First-principles data

At the DFT-HSE06 level, Ga5In3O9N2 (P3m1, trigonal) shows a calculated band gap of 2.4 eV. At the DFT-HSE06 level, vanadia (C2/m, monoclinic) shows a calculated band gap of 3.1 eV. Measurements on V2O5 (Pmmn) find a band gap of 2.17 eV (n-type, bulk oxide). At the r²SCAN+rVV10 level, Sn2ZnCdN4 (Pmn2_1, orthorhombic) shows a calculated band gap of 0.1 eV. According to DFT-r2SCAN, Ni2ScY (Amm2, orthorhombic) has a calculated band gap of 0.0 eV.